DFT results

Formula & Space group & Case & Theory & Theoretical smallest direct gap [eV] & experiment \\
\hline
AlCuTe₂ & I4̄2d & - & SOGGA & 1.196 & band gap 2.06 eV \\
PoGa2S4 & I4/m & +2.4% biaxial strain in the (001) plane & HSE06 & 2.780 & - \\